DFT results

* Cd2Hg2MgTe5 (11-20) surface (space group R3m, no. 160), 6.9 Å thick: LDA CBM depth below vacuum 3.87 eV
* BaCu2Sb2 (100) surface (space group P4/nmm, no. 129), 9.3 Å thick: HSE06 electronic DOS in a window of about ±0.2 eV centered on the Fermi energy 0.355 states/eV per atom
* Ca2O8SnTi2 (110) surface (space group C2/m, no. 12), 10.5 Å thick: HSE12s computed direct band gap 5.229 eV
* ScIrAl2 (space group Cmcm): SevenNet-0 (machine-learned potential) (remark: without LO-TO splitting) ω_max(Γ) 341 cm^-1